First-principles data

amorphous InGaZnO4 of low density (5.53 g/cm³), O atom (bonded to 3 In and 1 Ga; 3.39 Å from the defect) at interstitial H (charge -1; as a hydroxyl; nearest metals In at 2.6 Å, In at 2.7 Å, In at 2.9 Å, Ga at 3.1 Å and In at 3.3 Å) | LAK on r2SCAN geometries (remark: such values missed their lab check; a learned potential made the glass; metals trap two of the electrons, and in HSE06 such forms are almost never as stable as charge +1) | ¹⁷O NMR quadrupolar coupling parameter C_Q 3.04 MHz